Simulation summary

compound  space group  case  method  result
GaPd2Ba  #194  (11-20) surface plane, 8.8 Å thick film  r²SCAN+SOC  electronic DOS in a window of about ±0.2 eV centered on the Fermi energy 0.505 states/eV per atom
Al4Ag4CaSr  #74  -  PET-MAD-S 1.6 (machine-learned potential)  Voigt–Reuss–Hill shear modulus 21.82 GPa; E_Hill 58.59 GPa; maximum phonon frequency at Γ (simulation cell) 269.8 cm^-1; ΔH_mix relative to SrAg2Al2 (P4/nmm) and CaAg2Al2 (P4/nmm) 2.939 meV per atom; VRH Poisson's ratio 0.342; polycrystalline longitudinal elastic wave velocity vl 4.194 km/s